DFT results

| formula | symmetry | functional | p-type doping limit above the valence-band top [eV] | n-type doping limit below the conduction-band bottom [eV] |
|---|---|---|---|---|
| monoclinic NbW2S5Cl | Pm, #6 | the study of doping limits (r2SCAN+rVV10, against HSE06's band edges) | -0.37 | 0.95 |
| tetragonal TlGaTe2 (thallium gallium ditelluride) | I4/mcm, #140 | the study of doping limits (r2SCAN+rVV10, against HSE06's band edges) | -0.48 | -0.15 |